DFT results

We ran r²SCAN with half a core hole on an O atom (neighbours Zn at 1.96 Å (which has 5 O), In at 2.09 Å (5 O), In at 2.14 Å (5 O), In at 2.40 Å (6 O)) in amorphous indium gallium zinc oxide with an atomic ratio of In:Ga:Zn = 5:1:6 (quenched configuration 7, free of defects, after an energy-lowering rearrangement, broadening width 1 eV, measured ZnO peak used as the energy calibration standard) (remark: such values missed their lab check; a learned potential made the glass) and found that its photon energy of the 5th of 6 absorption maxima at the oxygen K edge is 543.5 eV and its photon energy of the 6th of 6 absorption maxima at the oxygen K edge is 546.5 eV. We ran r²SCAN with a full core hole on an O atom (neighbours In at 2.07 Å (which has 5 O), In at 2.13 Å (6 O), In at 2.15 Å (5 O)) in a-InGaZnO₄ (low density, 5.24 g/cc) (no defects, quench #6, broadening = 1 eV, energy calibrated to expt. ZnO peak) (remark: such values missed their lab check; a learned potential made the glass) and found that its photon energy of the 5th of 5 absorption maxima at the oxygen K edge is 545.3 eV. When an O atom (neighbours Ga at 1.92 Å (which has 5 O), In at 2.04 Å (5 O), In at 2.13 Å (5 O)) in amorphous In-Ga-O with In:Ga = 2:1 (no defects, quench #3, broadening = 1 eV, energy calibrated to expt. ZnO peak) is calculated with r²SCAN with a full core hole (remark: such values missed their lab check; a learned potential made the glass), the photon energy of the 5th of 5 absorption maxima at the oxygen K edge is 544.9 eV.